Calculated properties

TASK predicts that LiGeTe2 (P-1) has a calculated E_g^dir − E_g (TASK) of 0.16 eV.

TASK gives Zn2MgTe3 (Cc) a calculated E_g^dir − E_g (TASK) of 0.00 eV.

TASK gives InMg2AgS4 (Pmn21) a calculated E_g^dir − E_g (TASK) of 0.00 eV.

TASK predicts that chalcopyrite ZnSiP2 (I-42d) has a calculated E_g^dir − E_g (TASK) of 0.00 eV.

TASK predicts that SnCa7N6 (Ibam) has a calculated E_g^dir − E_g (TASK) of 0.09 eV.

TASK gives SnCoNb half-Heusler a calculated E_g^dir − E_g (TASK) of 0.42 eV.

TASK predicts that WNb2Ba4O12 (R3m) has a calculated E_g^dir − E_g (TASK) of 0.00 eV.

TASK predicts that AlCdAsSe (R3m) has a calculated E_g^dir − E_g (TASK) of 0.00 eV.